Computed values

| Formula | System | Theory | Remark | Result |
|---|---|---|---|---|
| one Sc atom on free-standing monolayer h-BN with a 21.8° tilt boundary of pentagons and heptagons, with B-B bonds | - | HSE06+rVV10 on r²SCAN+rVV10 geometries | not checked against measurements; assumes that the spin changes freely | out-of-plane diffusion barrier across the sheet from the top side, from the landing site 2.98 eV; Eb(bottom→top) through the sheet, referenced to the landing site 3.45 eV |
| amorphous gallium zinc oxide with an atomic Ga:Zn ratio of 1:5 | O atom (bonded to 4 Zn; 3.51 Å from the defect) at interstitial H (charge -1; as a hydroxyl; nearest metals Zn at 2.4 Å, Zn at 2.4 Å, Zn at 2.4 Å, Ga at 2.9 Å and Zn at 2.9 Å) | LAK on r²SCAN geometries | such values missed their lab check; a learned potential made the glass; metals trap two of the electrons, and in HSE06 such forms are almost never as stable as charge +1 | oxygen-17 quadrupolar coupling C_Q -0.73 MHz |